Computed values

We ran ωB97M-V//ωB97X-D3(BJ) on the dissociation of Fe(CO)3(PF3)⁺ into Fe(CO)3 and PF3⁺ in the gas phase (remark: not checked against measurements; a ground state's spin is unsure) and found that its dissociation energy at 0 K is 5.57 eV.
We ran ωB97M-V//ωB97X-D3(BJ) on the dissociation of Mn(SiH3)(CO)5⁺ into Mn(SiH3)(CO)4 and CO⁺ in the gas phase (remark: not checked against measurements; the double hybrid and the other functionals disagree) and found that its dissociation energy at 0 K is 7.61 eV.
We ran ωB97M-V//ωB97X-D3(BJ) on the gas-phase dissociation MgCp(SiH3)⁺ → Mg(SiH3)⁺ + Cp (remark: not checked against measurements) and found that its dissociation energy at 0 K is 1.74 eV.
We ran ωB97M-V//ωB97X-D3(BJ) on the gas-phase dissociation LaCl3(NMe3)⁻ → LaCl2(NMe3) + Cl⁻ (remark: not checked against measurements) and found that its dissociation energy at 0 K is 2.61 eV.
We ran ωB97M-V//ωB97X-D3(BJ) on the gas-phase dissociation Zr(NCO)(NMe2)3⁺ → Zr(NMe2)3 + NCO⁺ (remark: not checked against measurements) and found that its dissociation energy at 0 K is 9.78 eV.
We ran ωB97M-V//ωB97X-D3(BJ) on the gas-phase dissociation Ni(CO)3(PMe3)⁻ (in loosely held pieces) → Ni(CO)3⁻ + PMe3 (remark: not checked against measurements; the double hybrid and the other functionals disagree; the ion is at best metastable; a dipole-bound anion wouldn't show in this basis) and found that its dissociation energy at 0 K is 0.30 eV.
We ran ωB97M-V//ωB97X-D3(BJ) on the gas-phase dissociation of the loosely bound Fe(CO)4(N2)⁻ complex into Fe(CO)3(N2)⁻ and CO (remark: not checked against measurements; the double hybrid and the other functionals disagree) and found that its dissociation energy at 0 K is 1.20 eV.
When the gas-phase dissociation NbF5(PMe3)⁺ (in loosely held pieces) → NbF5 + PMe3⁺ is calculated with ωB97M-V//ωB97X-D3(BJ) (remark: not checked against measurements), the dissociation energy at 0 K is 0.31 eV.
We ran ωB97M-V//ωB97X-D3(BJ) on the gas-phase dissociation NiCl2(NCMe)⁻ (in loosely held pieces) → NiCl(NCMe)⁻ (rearranged) + Cl (NCMe: acetonitrile) (remark: not checked against measurements; unsure, as CCSD(T) disagrees; the double hybrid and the other functionals disagree; the ion may have a lower form) and found that its dissociation energy at 0 K is 4.41 eV.
We ran ωB97M-V//ωB97X-D3(BJ) on the gas-phase dissociation Zr(NCO)(NMe2)3⁻ → Zr(NMe2)3 + NCO⁻ (remark: not checked against measurements) and found that its dissociation energy at 0 K is 2.01 eV.
When the gas-phase dissociation Pd(OH)(dmap)⁻ → Pd(dmap)⁻ (rearranged) + OH (dmap: 1-dimethylamino-2-propoxo) is calculated with ωB97M-V//ωB97X-D3(BJ) (remark: not checked against measurements), the dissociation energy at 0 K is 3.64 eV.
When the gas-phase dissociation BMe2(CH2Ph)⁺ → BMe2 + CH2Ph⁺ is calculated with ωB97M-V//ωB97X-D3(BJ) (remark: not checked against measurements), the dissociation energy at 0 K is 2.92 eV.
We ran ωB97M-V//ωB97X-D3(BJ) on the gas-phase dissociation Sc(SMe)3⁻ → Sc(SMe)2 + SMe⁻ (remark: not checked against measurements) and found that its dissociation energy at 0 K is 3.14 eV.
We ran ωB97M-V//ωB97X-D3(BJ) on the gas-phase dissociation V(NCO)4⁻ → V(NCO)3 + NCO⁻ (remark: not checked against measurements; far from the other functionals; a structure keeps a stray imaginary mode) and found that its dissociation energy at 0 K is 3.95 eV.
When the gas-phase dissociation MgCp(SiMe3)⁺ → MgCp + SiMe3⁺ is calculated with ωB97M-V//ωB97X-D3(BJ) (remark: not checked against measurements), the dissociation energy at 0 K is 1.30 eV.